rev-vdW-DF2 gives Mo(N(CH3)2)2 adsorbed on Mo(111) a shortest adsorbate-surface Mo-Mo bond length of 2.55 Å, a shortest N-Mo distance (adsorbate N, surface Mo) of 2.16 Å, a Mo-N bond length of the adsorbed species of 2.19 Å and a max. C-N bond length (adsorbate) of 1.48 Å.